Formula	Space group	Case	Method	Theoretical E_gap [eV]	lab value
Al6 Ga3 Hf2 Zr1	Fmmm, #69	-	MS2	0.00	-
Ga5 P4 Sb1	R3m, #160	-	evGW0@r2SCAN	0.97	-
S1 Sn1 Te1	C2/m, #12	biaxially strained by +1.6% in the (100) plane, cell otherwise fixed	HSE	0.00	-
Cl1 Cs1 Li2 Te1	I4mm, #107	-	r²SCAN	3.10	-
Bi1 Li2 Rb4 Sb1	Amm2, #38	-1.5% [001] uniaxial strain	r²SCAN	0.99	-
Ag2 Li2 S4 Ti1	C222, #21	-	WC	1.40	-
Ba2 Ge1 Se4	Ama2, #40	-	DSH	3.46	-
Ba2 Lu1 O6 P1	Fm-3m, #225	(001) biaxial strain, ε = +0.8%	HISS+SOC	7.07	-
Pb3O4	Pbam	+1.5% uniaxial strain along [010]	r²SCAN	1.33	unstrained Pb3O4 (red lead, P42/mbc): band gap 2.14 eV
Au1 Ir1 Mo1 V1	Pmmm, #47	lattice parameters set to VMoIrRh values	HSE	0.00	-
Ni2 O8 V2 Zn1	Cmce, #64	-	DD-r2SCANH	4.04	-
Au1 In1 Te2	P1, #1	(001) biaxial strain, ε = -1.6%	r²SCAN	1.08	-